Q: What does optB86b-vdW give for monoclinic C₁₈H₁₆O₄S₂ (P2₁/c, no. 14) (4 GPa)?
A: The hole eff. mass (directional harmonic avg.) is 2.054 mₑ.

Task: estimate the HSE06 hybrid DFT result for elpasolite Cl₆Cs₂NaSc ((001) biaxial strain, ε = +1%) (remark: doubtful).
Answer: hole eff. mass (directional harmonic avg.) 1.836 mₑ

Task: estimate the HSE06 hybrid DFT result for monoclinic Bi₄Cs₄HgRb₄Zn (C2/m, no. 12) (remark: doubtful).
Answer: hole eff. mass (directional harmonic avg.) 1.208 mₑ

Task: estimate the DFT-LDA result for triclinic C₁₀H₂₄Cu₂N₄O₈ (P1̄, no. 2) (remark: not the ground state; doubtful).
Answer: hole eff. mass (directional harmonic avg.) 2.489 mₑ

Task: estimate the LDA+SOC result for fcc Ar (remark: doubtful: the result may owe much to the strain of another method's geometry).
Answer: hole eff. mass (directional harmonic avg.) 3.444 mₑ

Task: estimate the DFT (PBEsol) result for tetragonal GeMgO₄Zn₂ (I4̄2m, no. 121) (remark: doubtful).
Answer: hole eff. mass (directional harmonic avg.) 1.503 mₑ

Q: What does mBJ give for orthorhombic NO₂PbTa (Imma, no. 74)?
A: The hole eff. mass (directional harmonic avg.) is 0.471 mₑ.

Task: estimate the DFT (PBEsol) result for BaLi2GeS4 (I-42m).
Answer: hole eff. mass (directional harmonic avg.) 0.881 mₑ, modulus of rigidity (Hill average) 22.34 GPa, modulus of elasticity (Hill average) 57.21 GPa, Voigt-Reuss-Hill Poisson ratio ν_VRH 0.281 and isotropic aggregate VP 4.674 km s⁻¹